Calculated properties

HSE06 ΔSCF predicts that an O atom (bonded to 2 Si at 1.64 to 1.67 Å with an angle of 136°; 1.0 Å into the amorphous SiO2 from the interface at the Si face (0001) of 4H-SiC) in a stack of SiO2 on the polar faces of 4H-SiC (model 4) (remark: atoms' shifts narrowly missed their lab check; one small model of the interface) has an O 1s chemical shift from the average binding energy in the bulk-like region of the amorphous SiO2 of -0.74 eV.
r²SCAN+rVV10 gives wurtzite AlN with Li on 8.33% of the cation sites and P on 8.33% of the cation sites (stress-free, one quasi-random Al40Li4P4N48 cell) a longitudinal acoustic velocity along c (open circuit) of 9.89 km/s.
DD-RSH-CAM gives Ru on Ga's site in zinc-blende GaP (F-43m) a FWHM at 300 K of the luminescence from hole capture by a centre of charge -1 of 0.30 eV.
DD-RSH-CAM predicts that Rh on C's site in C (Fd-3m) has a FWHM at 300 K of the luminescence from hole capture by a centre of charge 0 of 0.43 eV.
r²SCAN+rVV10 predicts that the etch step SF4(g) → F (on 2 Sr) + F (on 3 Sr and 1 Ti) + SF2 (on 2 O and 2 Sr) (SF4 breaking its S-F bond) on clean SrO-terminated (001) surface of tetragonal SrTiO3 (A = 1.21 nm² per surface cell) (remark: the saddle covers only a later part of the step) has an atomic charge of the reacting Sr atom at the transition state from Bader analysis of 1.66 e, an atomic charge of the reacting O atom at the transition state from Bader analysis of -1.37 e, an atomic charge of the reacting S atom at the transition state from Bader analysis of 2.24 e and an atomic charge of the reacting F atom at the transition state from Bader analysis of -0.71 e.
LAK on r²SCAN geometries gives an H atom (of a hydroxyl; nearest O at 0.980 and 1.97 Å; its O has Zn at 1.97 Å (which has 4 O), Zn at 2.01 Å (5 O), Zn at 2.05 Å (4 O)) at interstitial H (charge +1; as a hydroxyl; nearest metals Zn at 2.3 Å, Zn at 2.4 Å, Ga at 2.5 Å, Zn at 2.5 Å and Zn at 2.6 Å) in non-crystalline Ga-Zn oxide of metal composition Ga:Zn = 1:2 (remark: such values missed their lab check, which had only other elements; a learned potential made the glass) a ²H NMR quadrupolar coupling parameter C_Q of 0.247 MHz and an EFG asymmetry parameter η of 0.06.
harmonic transition-state theory on r²SCAN+rVV10//rev-vdW-DF2 predicts that the reaction Ru(Me-amd)2* → Ru(Me-amd)* + Me-amd* on Al-terminated RuAl(100) (Me-amd: N,N'-dimethylacetamidinate) (remark: the same calculation in rev-vdW-DF2 missed its lab check on barriers; the saddle has no imaginary mode on a rigid slab; the saddle is mainly another motion than the bond's breaking) has a log10(kf/s⁻¹) at 200 °C of -1.4, a log10(kf/s⁻¹) at 300 °C of 1.4, a log10(kf/s⁻¹) at 400 °C of 3.5 and a log10 of the reverse rate coefficient in s⁻¹ per surface site at 300 °C, for unit coverages of the reacting species of 0.7.
ωB97M-V//ωB97X-D3(BJ) predicts that the gas-phase ion-pair formation e⁻ + Sn(O)Me2 → SnMe2⁺ + O⁻ + e⁻ (remark: not checked against measurements; unsure, as CCSD(T) disagrees) has a 0 K thermochemical limit for the reaction of 9.74 eV.
ωB97M-V//ωB97X-D3(BJ) predicts that the gas-phase dissociation SiF2BrI⁻ → SiF2I⁻ + Br (remark: not checked against measurements) has a dissociation energy at 0 K of 2.13 eV.
HSE predicts that an O vacancy with added N near the interface of amorphous SiO2 on amorphous InGaZnO4 (model 2) (2.3 Å into the amorphous InGaZnO4 from interface 1) (remark: one site in one model; includes a wider rearrangement of the stack; this method missed its lab check) has an E(+2/+1) − EV, with EV of amorphous InGaZnO4 of 1.49 eV.
rev-vdW-DF2 predicts that dissociation of adsorbed Rh(CH3NC(CH3)NCH2)(CO)2 into adsorbed Rh(CO)2 and adsorbed CH3NC(CH3)NCH2 on Rh(111) (remark: this method puts whole depositions too far uphill; a bond is so stretched that an adsorbate may be little more than its pieces; a ligand is bound by another atom than usual) has a reaction energy relative to isolated adsorbed species, without coadsorbate interactions of -0.20 eV.
B3LYP-D4/C-PCM gives the first transition state in the aqueous cleavage of the Si-Si bond of SiH2(SiH3)-SiH3 (a cluster model of silicon) by F⁻ (3 further explicit waters, etchant at 1 mol/L, associative path; at this point: Si-F forms) a Si–Si distance to the leaving group of 2.342 Å, a modulus of the imaginary frequency ωi of 96 cm-1, a r(Si–F, forming) of 2.167 Å and an entering group–reaction centre–leaving group angle of 79 degrees.